Computed values

Crystal & Space group & Functional & Result \\
\hline
NaAs2F7 & Pmmn & r2SCAN+rVV10 & mass density 3.72 g/cm^3; energy relative to competing phases 34 meV per atom; cohesive energy per atom 3.76 eV/atom \\
RbY(CO3)2 & R-3m & r2SCAN & bulk modulus B 43 GPa \\
K2CrHCl4 & P4/mmm & r2SCAN+U & largest atom-resolved magnetic moment 2.42 Bohr magnetons; saturation magnetisation μ_0M_s 0.00 T; ferromagnetic stabilization energy relative to the lowest competing magnetic order -26 meV per magnetic atom \\
LaMgBi & I4/mmm & r2SCAN+rVV10 & magnetization M 0.00 μ_B/atom \\